Computed values

When the etch step (*Ge)SiH(OH)2 + H2O(g) → *GeH + SiH(OH)3(g) (H2O breaking the last Si-Ge back bond) on H-terminated Ge(111) (one H per surface Ge atom) (periodic slab with a lateral area of 1.25 nm²) is calculated with r2SCAN+rVV10, the interatomic distance between the newly bonded Ge and H atoms in the product is 1.54 Å.

When the etch step (*Ge)(*Si)(*SiF)GeF + H(g) → (*Si)(*SiF)GeHF + *Ge• (H• breaking the Ge-Ge back bond) on (2×1)-reconstructed Si0.5Ge0.5(100) surface with each dimer atom terminated by one fluorine atom (at a site with one Ge that starts bonded to F at 1.75, Si at 2.40, Si at 2.47 and Ge at 2.43 Å, whose 2.43 Å bond breaks, 1.22 nm² cell) is calculated with r2SCAN+rVV10 (remark: one random arrangement of the alloy), the interatomic distance between the newly bonded Ge and H atoms in the product is 1.54 Å.